Crystal & System & Functional & Remark & Isotropic ⁹¹Zr hyperfine coupling a [MHz] \\
\hline
monoclinic zirconium oxide & Cl on the O site next to Ga on the Zr site, charge -1, spin 1/2, on the O site with 3 Zr at a mean 2.09 Å, about C1 symmetry, nucleus: Zr with 7 O at 2.07 to 2.27 Å, 3.18 Å from the atom with the most spin & PBEsol on HSE06 geometries & hardly checked against measurements for such a metal; this charge is never the stable one; much of the isotropic part may be the PAW potential's error; the isotropic part is numerically unsure by about 3 MHz; the orbital term is left out, and may be large; the isotropic part lacks core polarization & 23.2 \\